{"compound": "wurtzite gallium nitride", "system": "(In_Ga + B_Ga) complex, charge +1, spin 1/2, about C1 symmetry, nucleus: Ga with 4 N at 1.93 to 1.95 Å, 1.93 Å from the atom with the most spin, the lower in isotropic coupling's size of 2 such", "method": "HSE", "e²qQ/h for ⁶⁹Ga [MHz]": 12.7, "ηQ": 0.04, "Voronoi spin population of the atom [electrons]": -0.005, "atomic s spin population ρs (PAW sphere) [electrons]": -0.006, "spin-up minus spin-down p occupation in the atom's PAW sphere [electrons]": -0.011, "integrated d spin density inside the atomic PAW sphere [electrons]": 0.009}
{"compound": "the aqueous cleavage of the B-O bond of B(OH)F-OSi(OH)3 (a cluster model of borosilicate glass) by HF with HCl", "system": "3 further explicit waters, etchant at 1 mol/L, its parts already together, associative path", "method": "LC-ωPBE-D3(BJ)/SMD//B3LYP-D4", "remark": "this method missed its lab check", "ΔGRC relative to isolated reactants (T = 25 °C) [kJ mol⁻¹]": 15.7, "free energy of TS1 (B–F formation with H transfer) relative to the isolated reactants at 25 °C [kJ mol⁻¹]": 35.5, "G(first intermediate, adduct) − G(separated reactants) at 25 °C [kJ mol⁻¹]": -1.3, "ΔG of the second intermediate vs. separated reactants (adduct, 25 °C) [kJ mol⁻¹]": -5.0, "Gibbs free energy of the product complex relative to the separated reactants at 25 °C [kJ mol⁻¹]": -2.9}
{"compound": "lithium fluoride", "space_group": "Fm-3m", "system": "cleavage along the (211) plane, cut between atomic planes 0.81 Å apart, with Li and F outermost on both sides", "method": "r²SCAN", "remark": "on a k-mesh that may miss the band edges", "calculated bandgap at a rigid opening displacement of 0.15 Å [eV]": 10.07, "calculated bandgap at a rigid opening displacement of 0.3 Å [eV]": 9.63, "calculated bandgap at a rigid opening displacement of 0.45 Å [eV]": 9.09, "calculated bandgap at a rigid opening displacement of 0.6 Å [eV]": 8.50, "calculated bandgap at a rigid opening displacement of 0.68 Å [eV]": 8.18, "calculated bandgap at a rigid opening displacement of 0.8 Å [eV]": 7.70}
{"compound": "wurtzite AlN", "space_group": "P63mc", "system": "C on N's site next to Ca on Al's site, charge -1, spin 1/2, about C3v symmetry, nucleus: N with 3 Al at 1.82 to 1.84 Å and 1 Ca at 2.19 Å, 3.59 Å from the atom with the most spin, mean of 3 alike", "method": "HSE", "smallest-magnitude principal value of the ¹⁴N hyperfine tensor [MHz]": 0.13, "¹⁴N HFC principal value Aii (second largest in magnitude) [MHz]": 0.15, "largest-magnitude principal value of the ¹⁴N hyperfine tensor [MHz]": 1.06, "part of the ¹⁴N hyperfine constant a_iso due to core-electron spin polarization [MHz]": -0.18}
{"compound": "hafnon (hafnium silicate)", "system": "(F_O + Al_Si) complex, charge -1, spin 1/2, about Cs symmetry, nucleus: Si with 4 O at 1.60 to 1.63 Å, 3.6 Å from the atom with the most spin", "method": "r²SCAN on HSE06 geometries", "remark": "this charge is never the stable one", "Voronoi spin population of the atom [electrons]": 0.010}
{"compound": "ordered Hf0.5Zr0.5O2", "space_group": "Pc", "system": "Rh_Hf, net spin 1 μB at charge -4 and 0 μB at charge -5, in a metastable form at charge -4", "method": "HSE", "remark": "it has rearranged away from the named sites; one charge is never the lowest (negative U); the host also self-traps holes; such energies were too low in their lab check", "classical (Franck-Condon) emission energy for radiative hole capture at charge -5 [eV]": 3.46}
{"compound": "the transition state in the aqueous cleavage of the Ti-O bond of TiF3-OTi(OH)3 (a cluster model of TiO2) by water", "system": "3 further explicit waters, in pure water, hydrolysis; at this point: Ti-O breaks", "method": "ωB97M-V/SMD//B3LYP-D4", "Wiberg bond index of the Ti–O bond to the leaving group": 0.06, "IAO partial charge of the central Ti [e]": 1.61, "IAO charge on the leaving O [e]": -0.77}
{"compound": "O interstitial near the amorphous Al2O3/amorphous InGa3Zn2O8 interface", "system": "5.8 Å into the amorphous InGa3Zn2O8 from interface 1, bonded to 1 O at charge +2, bonded to 1 Ga + 2 In + 1 Zn at charge -2", "method": "TASK", "remark": "one site in one model; the defect moves or rebonds away from this site; its depth differs with its charge; the same calculation in HSE06 missed its lab check", "U_eff (q = 0) [eV]": 0.54, "U_eff (q = -1) [eV]": -0.56}
{"compound": "In2O3(111) (bixbyite, hydroxylated, bridging OH: 3.4 nm⁻²)", "system": "F atom (in F5Mo; bonded to Mo; accepting an H bond from O; one of 4 alike) of reacted MoF6 (split into F5MoO (with O from the slab, on In) and F (on In)), coverage 0.56 per nm²", "method": "r²SCAN ΔSCF on r²SCAN+rVV10 geometries", "remark": "not checked against measurements; other products may be lower", "initial-state component of the F 1s binding energy shift with respect to F bound to Mo in gaseous MoF6 [eV]": -2.00}
{"compound": "F-terminated m-HfO2(-111) (18.3 F nm⁻²)", "system": "ligand transfer F* + TiCl4 → Cl* + TiFCl3, which hands Cl to a top Hf atom (originally bonded to 5 F and 3 O; already with 2 Cl in place of as many F; already 2.8 Å from its original site), 1.31 nm² cell", "method": "transition-state theory on r²SCAN+rVV10", "remark": "this method missed its lab check on barriers; a higher saddle may lie on the way; a lower path may exist; the barrier may be largely the molecule's release from another site; the starting surface has a lower form; the surface is metastable, as it has a lower form", "log10(rate/s⁻¹) per free site, from the gas at 1 Torr and 250 °C": -4.8, "log10(rate/s⁻¹) per free site, from the gas at 1 Torr and 350 °C": -4.0}
{"compound": "hydroxyl-terminated hexagonal La2O3(0001) with a surface OH density of 10.0 nm⁻²", "system": "C atom (in C6H17N2OZr; bonded to 3 H and C; one of 2 alike) of the adsorbed product of the step O-Zr(NEtMe)3* + H2O → O-Zr(NEtMe)2(OH)* + HNEtMe (earlier: Zr(NEtMe)4 binds at O-H and loses NEtMe as HNEtMe), coverage 0.83 per nm²", "method": "PBEsol ΔSCF on r²SCAN+rVV10 geometries", "remark": "its lab check passed, but had no case like this; one of several forms of this termination; the surface is metastable, as it has a lower form; the product may have lower forms; a little less sure, as it converged slowly", "C 1s binding energy (referenced to the vacuum level of the adsorbate-free surface, calibrated to one measured line) [eV]": 288.91}
{"compound": "Si vacancy near the interface in a Hf0.5Zr0.5O2/SiO2/Si(001) stack", "system": "7.2 Å into the Si from interface 1, the upper (001) face of Si against SiO2, at a site bonded to 4 Si", "method": "HSE", "remark": "one site in one model", "integrated spin density in charge state -2 [μ_B]": 0.00, "shortest Si···Si separation across the vacancy, charge state -2 [angstrom]": 2.61}